First-principles data

[HSE06 on r²SCAN geometries] 3C-SiC (F-43m) containing 1.5×10²¹ cm⁻³ of substitutional Mn_Si (3.12% of the Si sublattice), periodic neutral impurities, r2SCAN lattice of the undoped host, spin-orbit coupling neglected (remark: not checked against measurements): mean energy of the second-lowest minority-spin Mn d level in the conduction band (above the valence band edge) = 4.30 eV, bottom of the second-lowest minority-spin Mn d level in the conduction band (above the valence band edge) = 4.20 eV, top of the second-lowest minority-spin Mn d level in the conduction band (above the valence band edge) = 4.39 eV, filling of the second-lowest minority-spin Mn d level in the conduction band = 0.0 %, share on Mn of the second-lowest minority-spin Mn d level in the conduction band = 68 %